Computed values

Within r2SCAN+rVV10, the etch step (*O)3SiH + HCl(g) → (*O)2SiHCl + *OH (HCl breaking the Si-O back bond) on low-cristobalite SiO₂(101) carrying 4.9 single silanol (≡Si–OH) sites per nm² (1.63 nm² slab model) is found to have a calculated thin-slab energy gap before the reaction step, taking surface states into account of 6.71 eV, a calculated thin-slab band gap including surface states at the transition state of 5.71 eV and a calculated E_g of the thin slab with adsorbed products, surface states included of 6.35 eV.
Within r2SCAN+rVV10, the etch step (*Si)GeH2F + H(g) → *Si• + GeH3F(g) (H• breaking the last Ge-Si back bond, from the Ge side) on (111) surface of silicon with every outermost atom terminated by a single hydrogen atom (1.15 nm² slab model) (remark: its k-points omit Γ, so the gap may be too wide) is found to have a calculated thin-slab energy gap before the reaction step, taking surface states into account of 1.43 eV and a calculated electronic gap of the thin product slab (surface states included, no gas-phase products present) of 1.12 eV.